crystal & space group & functional & result \\
\hline
Heusler Ag$_{2}$InLi & Fm-3m & r²SCAN & ρ$_{ph}$(300 K) along the best-conducting direction (r2SCAN) 7.60 micro-ohm cm; maximum-to-minimum directional resistivity ratio from the r²SCAN functional 1; ρ$_{ph}$(77 K) from Ziman's formula with r2SCAN 1.62 micro-ohm cm; r2SCAN relative temperature coefficient of the electron-phonon resistivity, d(ln ρ)/dT, at 300 K 0.35 % per K; τ$_{Drude}$ (300 K, r2SCAN) 9.3 fs; plasma energy ħω_p (r2SCAN) 8.32 eV \\
CuLiP & P4/nmm & r²SCAN & ρ$_{ph}$(300 K) along the best-conducting direction (r2SCAN) 10.42 micro-ohm cm \\
BaAcPt2Sb2 & P-3m1 & r²SCAN & ρ$_{ph}$(300 K) along the best-conducting direction (r2SCAN) 19.08 micro-ohm cm; maximum-to-minimum directional resistivity ratio from the r²SCAN functional 84.76; ρ$_{ph}$(77 K) from Ziman's formula with r2SCAN 5.99 micro-ohm cm; r2SCAN relative temperature coefficient of the electron-phonon resistivity, d(ln ρ)/dT, at 300 K 0.345 % per K; τ$_{Drude}$ (300 K, r2SCAN) 15.3 fs; plasma energy ħω_p (r2SCAN) 3.35 eV \\
AsCZr$_{2}$ & P6$_{3}$/mmc & r²SCAN & ρ$_{ph}$(300 K) along the best-conducting direction (r2SCAN) 30.95 micro-ohm cm \\
YBe2Al2 & I4/mmm & r²SCAN & ρ$_{ph}$(300 K) along the best-conducting direction (r2SCAN) 7.72 micro-ohm cm; maximum-to-minimum directional resistivity ratio from the r²SCAN functional 1.84; ρ$_{ph}$(77 K) from Ziman's formula with r2SCAN 0.69 micro-ohm cm; phonon-limited temperature coefficient of resistivity α (300 K) 0.45 % per K; τ$_{Drude}$ (300 K, r2SCAN) 20.4 fs; plasma energy ħω_p (r2SCAN) 5.13 eV \\
CoGe$_{3}$Th & I4mm & r²SCAN & ρ$_{ph}$(300 K) along the best-conducting direction (r2SCAN) 18.41 micro-ohm cm; maximum-to-minimum directional resistivity ratio from the r²SCAN functional 2.96; ρ$_{ph}$(77 K) from Ziman's formula with r2SCAN 3.82 micro-ohm cm; r2SCAN relative temperature coefficient of the electron-phonon resistivity, d(ln ρ)/dT, at 300 K 0.361 % per K; τ$_{Drude}$ (300 K, r2SCAN) 15.3 fs; plasma energy ħω_p (r2SCAN) 3.68 eV \\
FeSi & Pm-3m & r²SCAN & ρ$_{ph}$(300 K) along the best-conducting direction (r2SCAN) 12.37 micro-ohm cm; maximum-to-minimum directional resistivity ratio from the r²SCAN functional 1; ρ$_{ph}$(77 K) from Ziman's formula with r2SCAN 1.91 micro-ohm cm; r2SCAN relative temperature coefficient of the electron-phonon resistivity, d(ln ρ)/dT, at 300 K 0.38 % per K; τ$_{Drude}$ (300 K, r2SCAN) 79.1 fs; plasma energy ħω_p (r2SCAN) 2.24 eV \\
TaTc & Pm-3m & r²SCAN & ρ$_{ph}$(300 K) along the best-conducting direction (r2SCAN) 3.76 micro-ohm cm; maximum-to-minimum directional resistivity ratio from the r²SCAN functional 1; electron-phonon resistivity at 77 K in the Ziman approximation 0.46 micro-ohm cm; r2SCAN relative temperature coefficient of the electron-phonon resistivity, d(ln ρ)/dT, at 300 K 0.38 % per K; τ$_{Drude}$ (300 K, r2SCAN) 44.8 fs; plasma energy ħω_p (r2SCAN) 5.39 eV \\